Calculated properties

1. LaMgRh2 [P4/mmm]: r2SCAN calculated band gap Eg 0.00 eV
2. La4PdZn [P4/mcc]: r2SCAN calculated band gap Eg 0.00 eV
3. CsAsF6 [R-3]: HSE06 calculated band gap Eg 8.36 eV
4. CdAsBr [P21/m]: HSE06 calculated band gap Eg 0.87 eV
5. TiNiAl5 [P4/mmm]: r2SCAN calculated band gap Eg 0.00 eV
6. Mo3CrB4 [Amm2]: r2SCAN calculated band gap Eg 0.00 eV
7. GdSb2 [Cmce]: r2SCAN+rVV10 calculated band gap Eg 0.00 eV
8. CaHf2N3 [P63/mmc]: r2SCAN calculated band gap Eg 0.00 eV
9. C10H14B2CdCl4N2O4 [P-1]: HSE06 calculated band gap Eg 3.58 eV
10. Sr3Zn2Al4 [P-6m2]: r2SCAN calculated band gap Eg 0.00 eV
11. GeSe [R-3m]: HSE06 calculated band gap Eg 0.23 eV; vs observed: GeSe (orthorhombic): band gap 1.2 eV (approximate value)
12. RbZn3F9 [P6/mmm]: r2SCAN calculated band gap Eg 0.00 eV
13. MgCoBO4 [Pnma]: r2SCAN+U calculated band gap Eg 2.99 eV
14. FeNi14Zn [Amm2]: HSE06 calculated band gap Eg 0.00 eV
15. KGd2CuMo4O16 [C2/c]: HSE06 calculated band gap Eg 2.11 eV
16. Sr3CaBi2O9 [P-1]: r2SCAN calculated band gap Eg 1.43 eV
17. BaDy2Te4 [Pnma]: HSE06 (remark: 4f levels left out) calculated band gap Eg 1.34 eV
18. La2Pd4Al3Ge [P-4m2]: r2SCAN calculated band gap Eg 0.00 eV
19. LiRaLaTeO6 [F-43m]: HSE06 calculated band gap Eg 5.16 eV
20. Ce3Pt4 [R-3]: r2SCAN calculated band gap Eg 0.00 eV
21. LiV2F6 [P42/mnm]: HSE06 calculated band gap Eg 0.00 eV
22. CeAuSn [P63mc]: HSE06 calculated band gap Eg 0.00 eV
23. Ag4Sb [I4/m]: r2SCAN calculated band gap Eg 0.00 eV
24. RhBO3 [R-3c]: GW (G0W0 from r2SCAN) calculated band gap Eg 2.79 eV
25. Fr5CuO2Te [P4/mmm]: HSE06 calculated band gap Eg 1.49 eV
26. TlBiCr2O8 [P-3]: HSE06 calculated band gap Eg 3.06 eV
27. Tl2MnI2Br2 [C2/m]: HSE06 calculated band gap Eg 3.33 eV
28. Ca8N4Se [F-43m]: HSE06 calculated band gap Eg 1.29 eV
29. Cu2Au2Sn [P4/mbm]: r2SCAN calculated band gap Eg 0.00 eV
30. BaB4Se7 [Pmn21]: HSE06 calculated band gap Eg 3.06 eV
31. Rb3U2NpO9 [P-3m1]: HSE06 calculated band gap Eg 3.12 eV
32. AcRuSbO [P4/nmm]: HSE06 calculated band gap Eg 0.00 eV